crystal	symmetry	system	method	remark	result
Ba2CdN2	I4/mmm	under uniaxial strain of +0.5% in the [110] direction	PBEsol	doubtful	directional harmonic mean hole mass ⟨1/mh*⟩⁻¹ 0.666 m0
Ag3PS4	Pmn2_1	under uniaxial strain of -1.2% in the [010] direction	PBEsol	-	directional harmonic mean hole mass ⟨1/mh*⟩⁻¹ 0.758 m0; energy difference ΔE with respect to the unstrained lattice 0.304 meV per atom; uniaxial normal stress (compression negative) -0.392 GPa
ordered Sn0.625Ge0.375O	P4mm	-	LDA	doubtful: the gap is so narrow that the bands may be inverted	directional harmonic mean hole mass ⟨1/mh*⟩⁻¹ 3.295 m0
Hg3Cd5S7Se	P3m1	-	r2SCAN	-	directional harmonic mean hole mass ⟨1/mh*⟩⁻¹ 0.240 m0